Simulation summary

According to r²SCAN, tetragonal MnCu2 (I4/mmm, tetragonal) has a formation energy of -0.04 eV per atom.
At the r²SCAN level, tetragonal Ta2ReSi (P42/nbc, tetragonal) shows a formation energy of -0.40 eV per atom.
According to HSE06, tetragonal Al2VO4 (I-42d, tetragonal) has a formation energy of -2.94 eV per atom.
At the r²SCAN level, monoclinic Fe2Pt3Si (C2/m, monoclinic) shows a formation energy of -0.35 eV per atom.
According to r2SCAN+U, monoclinic LiMoO3 (Cc, monoclinic) has a formation energy of -2.09 eV per atom.
At the r2SCAN+U level, trigonal BaNi2Cl6 (P-31m, trigonal) shows a formation energy of -1.62 eV per atom.
According to r²SCAN, monoclinic Ga2ZrO3 (Pc, monoclinic) has a formation energy of -2.42 eV per atom.
According to r²SCAN, orthorhombic W2FePd (Pmm2, orthorhombic) has a formation energy of 0.27 eV per atom.
According to r²SCAN, Al2O3 (C2/m) has a formation energy of -3.25 eV per atom. In the lab, Al2O3 (phase not stated) shows a formation enthalpy of -1669.8 kJ/mol, or -3.4613 eV/atom (298 K).
According to r2SCAN+U, Sr3Co2O6 (Ccce) has a formation energy of -2.28 eV per atom.
According to r2SCAN+rVV10, ScTe2 (P-3m1) has a formation energy of -1.04 eV per atom.
According to r²SCAN, tetragonal Cu2NbO4F (P4/nmm, tetragonal) has a formation energy of -1.79 eV per atom.
According to r²SCAN, TaW2Ge (P42/n) has a formation energy of 0.01 eV per atom.
At the r²SCAN level, trigonal Ti6Cr6Ge3SiSb2 (P31m, trigonal) shows a formation energy of -0.41 eV per atom.
At the r²SCAN level, orthorhombic TaReB (Cmcm, orthorhombic) shows a formation energy of -0.56 eV per atom.
According to r²SCAN, orthorhombic Sr2TiSiO6 (P212121, orthorhombic) has a formation energy of -3.31 eV per atom.
At the r²SCAN level, YPt (Cmcm) shows a formation energy of -1.34 eV per atom. Measurements on YPt (phase not stated) find a formation enthalpy of -208 kJ/mol (298 K, high temperature calorimetry).
At the r2SCAN+rVV10 level, monoclinic ScSbF6 (Cc, monoclinic) shows a formation energy of -3.38 eV per atom.
At the r2SCAN+rVV10 level, tetragonal La2Mg2Te5 (P42/nmc, tetragonal) shows a formation energy of -1.47 eV per atom.
According to r²SCAN, Tl2ScTiTe4 (P2/m) has a formation energy of -0.86 eV per atom.
According to r2SCAN+rVV10, triclinic La2TiWS6 (P-1, triclinic) has a formation energy of -1.83 eV per atom.
According to r²SCAN, CoSn2Si2 (Pmmn) has a formation energy of -0.12 eV per atom.
At the r2SCAN+U level, tetragonal Ni2ZrO4 (P4/mmm, tetragonal) shows a formation energy of -2.03 eV per atom.
According to r²SCAN, rhombohedral InRuO3 (R32, rhombohedral) has a formation energy of -1.29 eV per atom.
According to r²SCAN, MnPd7Be8 (Pm-3m) has a formation energy of -0.50 eV per atom.
According to r2SCAN+rVV10, trigonal Pd5Te3 (P321, trigonal) has a formation energy of -0.35 eV per atom.
According to r²SCAN, monoclinic La2PtO5 (C2/m, monoclinic) has a formation energy of -2.60 eV per atom.
According to r²SCAN, tetragonal BaGa5Si3 (P4/nmm, tetragonal) has a formation energy of -0.12 eV per atom.
At the r²SCAN level, tetragonal ReFe16Al34 (I4/m, tetragonal) shows a formation energy of -0.25 eV per atom.
At the r2SCAN+rVV10 level, monoclinic MgCoTe3 (P21, monoclinic) shows a formation energy of -0.47 eV per atom.
At the r2SCAN+U level, orthorhombic CaCrMoO4 (Pmmn, orthorhombic) shows a formation energy of -2.49 eV per atom.
According to r2SCAN+rVV10, rhombohedral AgZn2InSe4 (R3m, rhombohedral) has a formation energy of -0.63 eV per atom.